First-principles data

According to r²SCAN+rVV10, ZnBaCl4 (Pnna) has an E_form of -2.23 eV per atom.
According to r2SCAN meta-GGA, NaCaSbO4 (Pmc21) has an E_form of -2.24 eV per atom.